Simulation summary

Compound  Symmetry  Method  Mean energy of the longitudinal polar phonons [meV]
InGaSe3  Cmc21  r2SCAN+rVV10 and r2SCAN  26
CuC₆N₂H₄SCl  Ima2, no. 46  r2SCAN+rVV10 and r2SCAN  19
montroydite (HgO)  -  r2SCAN+rVV10 and r2SCAN  37
InP  P42/mnm  r2SCAN+rVV10 and r2SCAN  42
Bi₂WO₁₀Te₂  C2/c, no. 15  r2SCAN+rVV10 and r2SCAN  51
InTe  P6₃/mmc, no. 194  r2SCAN+rVV10 and r2SCAN  20
InCuGeSe₄  I4̄, no. 82  r2SCAN+rVV10 and r2SCAN  23
CdAg₂SiS₄  I4̄2m, no. 121  r2SCAN  32
ZnCo2S4  Fd-3m  r2SCAN  26
half-Heusler CoZrSb  F4̄3m, no. 216  r2SCAN  36
wurtz-stannite SnCdLi₂S₄  -  r2SCAN  38
rhombohedral BiAgSe₂  -  r2SCAN  17
wurtzite CdTe  P6₃mc, no. 186  r2SCAN+rVV10 and r2SCAN  21
AlAgTeSe  Cc, no. 9  r2SCAN+rVV10 and r2SCAN  31
MgCd3Te4  I-42m  r2SCAN+rVV10 and r2SCAN  22
rocksalt ScN  Fm3̄m, no. 225  r2SCAN  81